When α-LiAlO<sub>2</sub> (-4.5% uniaxial strain along [0001], other dimensions held) is calculated with PBEsol (remark: without LO-TO splitting), the highest phonon wavenumber at q = 0 (without LO–TO splitting) is 724 cm-1.